Computed values

Formula; Symmetry; Method; Remark; Result
Br6 Ge1 Sb1 Tl1; P312; PET-OMat-S (machine-learned potential); -; energy of formation -0.82 eV/atom
Be1 S4 Zn3; P-43m; r2SCAN; doubtful: two programs disagree under PBEsol; lowest optical phonon at the zone centre (negative if imaginary) 97.16 cm⁻¹